An O atom (in C2H5O3Zn; bonded to 2 O) of the adsorbed product of the step O-ZnEt* + O3 → O-Zn(OOOEt)* (earlier: ZnEt2 binds at O-H and loses Et as C2H6) on (0001)-oriented wurtzite-phase ZnO, surface-hydroxylated to 5.6 bridging OH groups/nm² (coverage 0.92 × 10¹⁴ cm⁻²) was studied in r2SCAN ΔSCF on r2SCAN+rVV10 geometries (remark: its lab check passed, but had no case like this; the slab has an unscreened polarization field; the product may have lower forms; less sure, as electrons probably drifted into a level that the hole pulls down), where its final-state relaxation term in BE(O 1s) − BE(substrate O 1s) equals 0.89 eV. H_i in monoclinic ZrO2 (charge 0, spin 1/2, about C1 symmetry, nucleus: H with 1 O at 0.98 Å and 1 Zr at 2.36 Å, part of the defect, 2.36 Å from the atom with the most spin) was studied in PBEsol on HSE06 geometries (remark: this charge is never the stable one), where its isotropic component of the ¹H hyperfine tensor equals 5.68 MHz, its ¹H anisotropic hyperfine constant b (A∥ = a + 2b) equals 1.84 MHz and its spin density integrated over the atom's Voronoi cell equals 0.011 electrons. The removal of one surface atom as Cu(g) on initially bare Cu(111), after adsorbing 6.1 I per nm² (0.66 nm² cell) was studied in rev-vdW-DF2//r2SCAN+rVV10 (remark: not checked against measurements; an upper bound), where its minimum removal energy over the sites sampled, any ligands coming from the surface equals 4.09 eV. A Zn atom (bonded to 4 O at 1.91 to 2.00 Å) in amorphous In-Ga-Zn-O (In:Ga:Zn = 4:2:3) (defect-free quenched configuration #4) was studied in r2SCAN meta-GGA (remark: such values missed their lab check; a learned potential made the glass), where its ⁶⁷Zn NMR quadrupolar coupling parameter C_Q equals -17.7 MHz and its quadrupole asymmetry parameter η equals 0.83. Within transition-state theory on optB88-vdW//r2SCAN+rVV10, the reaction O-H* + Ta(NMe2)5 → O-Ta(NMe2)4* + HNMe2 (Ta(NMe2)5 = pentakis(dimethylamido)tantalum) at a full inhibitor layer of acetic acid (bound by AcOH + OH* → C2H3O2* + H2O; 3.4 per nm²), less one molecule per cell, on a-SiO2 with an OH site density of 4.1 sites/nm² (1.45 nm² supercell, gas pressure 10 Pa) (remark: not checked against measurements; from a constrained structure, not a true saddle; one patch of a glass that a learned potential made; the slab has a lower form; with estimated vibrations) is found to have a log10 of the net turnover frequency in s⁻¹ at 150 °C, neglecting competing reactions of 3.8, a log10 of the net turnover frequency in s⁻¹ at 250 °C, neglecting competing reactions of 2.4 and a log10 of the net turnover frequency in s⁻¹ at 350 °C, neglecting competing reactions of 1.4. Cp adsorbed on Mo(321) was studied in rev-vdW-DF2 (remark: this method missed its lab check), where its ΔE_form (ref. CH4(g) and H2(g)) equals 3.10 eV. Within r2SCAN+rVV10, wurtzite ZnO alloyed with Na and B at 4.17% and 4.17% of the cation sites, respectively (zero stress, single Zn44Na2B2O48 SQS, monodomain state) (remark: this method missed its lab check) is found to have a piezoelectric tensor component d33 of 11.7 pm/V, a piezoelectric tensor component d31 of -5.9 pm/V, a piezoelectric tensor component d15 of -13.7 pm/V and a d33,f with in-plane substrate clamping, along c of 5.69 pm/V. An H atom (neighbours Zn at 1.83 Å (which has 5 O), In at 2.44 Å (5 O); nearest O at 2.24 and 2.49 Å) with the most spin in its sphere at interstitial H (charge 0; as H on metal; nearest metals Zn at 1.8 Å, In at 2.4 Å, Ga at 2.7 Å, In at 3.0 Å and Ga at 3.1 Å) in amorphous In-Ga-Zn oxide (In:Ga:Zn = 10:1:1) was studied in r2SCAN meta-GGA (remark: a learned potential made the glass; this form is never the stable one in HSE06), where its isotropic hyperfine constant A_iso of ¹H equals 1033 MHz, its principal hyperfine parameter A_ii of ¹H (smallest in magnitude) equals 1029 MHz, its ¹H hyperfine coupling tensor principal component (intermediate in magnitude) equals 1034 MHz and its principal hyperfine parameter A_ii of ¹H (largest in magnitude) equals 1037 MHz.